Simulation summary

compound; space group; method; ΔH_f [eV atom⁻¹]
MgHg3S4; P3m1; MACE-MPA-0 (machine-learned potential); -0.45
Td-IrTaTe4; -; PET-OMat-S+D3(BJ) (machine-learned potential); -0.35
GaIn4Sb3As2; Cm; SevenNet-0 (machine-learned potential); -0.16
SnWS4; Imma; r2SCAN; -0.52